{"compound": "RhAsS(010) slab", "space_group": "Pmn21, orthorhombic", "system": "thickness t = 9.4 Å", "method": "HISS", "remark": "doubtful: it includes the strain energy of another functional's geometry", "specific surface energy [J/m²]": 2.17}
{"compound": "Zn2CuY3Mg3(10-10) slab", "space_group": "P-62m, hexagonal", "system": "thickness t = 19.2 Å", "method": "HSE06 hybrid DFT", "remark": "doubtful: it includes the strain energy of another functional's geometry", "specific surface energy [J/m²]": 1.30}
{"compound": "IrRhCoCu", "space_group": "P3m1", "system": "(11-20) surface, 5.3 Å film", "method": "HSE06 hybrid DFT", "remark": "doubtful: it includes the strain energy of another functional's geometry", "specific surface energy [J/m²]": 2.20}
{"compound": "Na2K3RbAs2(11-20) slab", "space_group": "P3m1, trigonal", "system": "thickness t = 5.3 Å", "method": "r2SCAN+rVV10", "specific surface energy [J/m²]": 0.31}
{"compound": "GaNiPt4(100) slab", "space_group": "Cmmm, orthorhombic", "system": "thickness t = 7.8 Å", "method": "PBEsol+SOC", "remark": "doubtful: it includes the strain energy of another functional's geometry", "specific surface energy [J/m²]": 2.14}
{"compound": "TaTiSb(100) slab", "space_group": "I4/mmm, tetragonal", "system": "thickness t = 8.0 Å", "method": "HISS", "remark": "doubtful: it includes the strain energy of another functional's geometry", "specific surface energy [J/m²]": 1.83}
{"compound": "SrCuBi", "space_group": "R3m", "system": "(11-20) surface, 4.6 Å film", "method": "r2SCAN+SOC", "remark": "doubtful: it includes the strain energy of another functional's geometry", "specific surface energy [J/m²]": 0.57}
{"compound": "RuMoGe4(100) slab", "space_group": "P21/m, monoclinic", "system": "thickness t = 6.3 Å", "method": "PET-MAD-S 1.6 (machine-learned potential)", "specific surface energy [J/m²]": 1.37}
{"compound": "NiRhY4(010) slab", "space_group": "C2/c, monoclinic", "system": "thickness t = 13.1 Å", "method": "PET-MAD-S 1.6 (machine-learned potential)", "specific surface energy [J/m²]": 0.90}
{"compound": "B3NPAs(010) slab", "space_group": "Cm, monoclinic", "system": "thickness t = 7.4 Å", "method": "r2SCAN+D4", "specific surface energy [J/m²]": 0.13}
{"compound": "RhPdSe3(10-10) slab", "space_group": "R-3, rhombohedral", "system": "thickness t = 3.7 Å", "method": "optB88-vdW", "remark": "doubtful: it includes the strain energy of another functional's geometry", "specific surface energy [J/m²]": 0.60}
{"compound": "AlLa2Mg(110) slab", "space_group": "P4/mmm, tetragonal", "system": "thickness t = 10.7 Å", "method": "vdW-DF-cx", "remark": "doubtful: it includes the strain energy of another functional's geometry", "specific surface energy [J/m²]": 1.02}
{"compound": "Sn2Pd4La(100) slab", "space_group": "P42/mnm, tetragonal", "system": "thickness t = 8.0 Å", "method": "MACE-MPA-0 (machine-learned potential)", "specific surface energy [J/m²]": 0.89}
{"compound": "Zn2AuLa3(110) slab", "space_group": "P4/mmm, tetragonal", "system": "thickness t = 5.3 Å", "method": "r2SCAN+SOC", "remark": "doubtful: it includes the strain energy of another functional's geometry", "specific surface energy [J/m²]": 0.89}
{"compound": "Mg2PdGa3", "space_group": "P63/mmc", "system": "(10-10) surface, 4.5 Å film", "method": "r2SCAN+D3(BJ)", "remark": "doubtful: it includes the strain energy of another functional's geometry", "specific surface energy [J/m²]": 1.07}
{"compound": "AlGaIn2S6(110) slab", "space_group": "C2/c, monoclinic", "system": "thickness t = 8.3 Å", "method": "BLYP", "remark": "doubtful: it includes the strain energy of another functional's geometry", "specific surface energy [J/m²]": 0.31}
{"compound": "PtK2RbO4(100) slab", "space_group": "I-4m2, tetragonal", "system": "thickness t = 15.8 Å", "method": "HSE06 hybrid DFT", "remark": "doubtful: it includes the strain energy of another functional's geometry", "specific surface energy [J/m²]": 0.43}
{"compound": "VO2(100) slab", "space_group": "Cmcm, orthorhombic", "system": "thickness t = 8.4 Å", "method": "r2SCAN meta-GGA", "specific surface energy [J/m²]": 1.38}
{"compound": "Pd2SrSb(100) slab", "space_group": "Pnma, orthorhombic", "system": "thickness t = 11.6 Å", "method": "r2SCAN+SOC", "remark": "doubtful: it includes the strain energy of another functional's geometry", "specific surface energy [J/m²]": 0.99}
{"compound": "Sc3C(11-20) slab", "space_group": "R-3m, rhombohedral", "system": "thickness t = 6.5 Å", "method": "HISS", "remark": "doubtful: it includes the strain energy of another functional's geometry", "specific surface energy [J/m²]": 1.56}
{"compound": "Zn4CdS2Se3(11-20) slab", "space_group": "R3m, rhombohedral", "system": "thickness t = 4.0 Å", "method": "r2SCAN meta-GGA", "specific surface energy [J/m²]": 0.35}
{"compound": "NbRb2O3F(100) slab", "space_group": "I4mm, tetragonal", "system": "thickness t = 8.0 Å", "method": "r2SCAN+D3(BJ)", "specific surface energy [J/m²]": 0.66}
{"compound": "Co2Zr3Mg(110) slab", "space_group": "P4/mmm, tetragonal", "system": "thickness t = 4.3 Å", "method": "EAM (force field)", "specific surface energy [J/m²]": 1.75}
{"compound": "Ga5NP3As(11-20) slab", "space_group": "R3m, rhombohedral", "system": "thickness t = 3.8 Å", "method": "r2SCAN+D3(BJ)", "specific surface energy [J/m²]": 0.61}